Calculated properties

Calculations on the (110) face of CoFe2Mn in Pmm2, orthorhombic (film thickness 10.2 Å) with DFT-PBEsol yield an electron work function of 4.3 eV.

With DFT-r2SCAN, we obtain for a (11-20)-oriented slab of Ga2Au2ScY (approx. thickness 9 Å, Hg instead of the outermost Au) an electron work function of 4.5 eV.

Calculations on the (010) face of Zn5PtY6 in Cmmm, orthorhombic (film thickness 22.3 Å) with DFT-PBEsol yield an electron work function of 3.6 eV.

Calculations on the (100) face of TaAsTe in Immm, orthorhombic (film thickness 3.6 Å) with DFT-r2SCAN yield an electron work function of 4.2 eV.

With TASK, we obtain for a (11-20)-oriented slab of Hg2Yb (approx. thickness 10 Å, Ag instead of the outermost Hg) an electron work function of 3.1 eV.

With DFT-r2SCAN, we obtain for Bi substituting for Se in a sheet of Th2S2SeH2 (1 out of 4) an electron work function of 6.7 eV.

Calculations on the (110) face of PtW4Ta5 in P4/mmm, tetragonal (film thickness 4.6 Å) with DFT-r2SCAN yield an electron work function of 4.6 eV.

Calculations on a (110)-oriented slab of Al5IrFe4 (approx. thickness 8 Å, Zn instead of the outermost Al) with DFT-PBEsol yield an electron work function of 4.7 eV.

With DFT-PBEsol, we obtain for a (001)-oriented slab of ZnNi4O5 (approximately 7 Å thick, {110} in cubic notation) (remark: not the ground state) an electron work function of 4.6 eV.

With DFT-PBEsol, we obtain for the (100) surface of NiSi in Pmmn (5.9 Å film) an electron work function of 5.0 eV. In the lab, NiSi (Pnma) shows a work function of 4.7 eV.

Calculations on the (010) face of Sn2Pd4Ca3 in C2/m, monoclinic (film thickness 4.5 Å) with DFT-PBEsol yield an electron work function of 2.8 eV.

With DFT-PBEsol, we obtain for the (001) face of Ni4CaGe6 in I-42m, tetragonal (film thickness 8.7 Å) an electron work function of 4.5 eV.

With mBEEF, we obtain for the (001) face of AlAg3 in C2/c, monoclinic (film thickness 4.7 Å) an electron work function of 4.5 eV.

Calculations on a (001)-oriented slab of CuAu2 (approx. thickness 11 Å, Zn instead of the outermost Au) with DFT (LDA) yield an electron work function of 4.1 eV.

Calculations on the (010) surface of V3C2 in Cmcm (13.9 Å film) with r2SCAN+rVV10 yield an electron work function of 4.8 eV.

With DFT-PBEsol, we obtain for the (100) face of PdNb2Si2 in P4/mbm, tetragonal (film thickness 9.6 Å) an electron work function of 3.9 eV.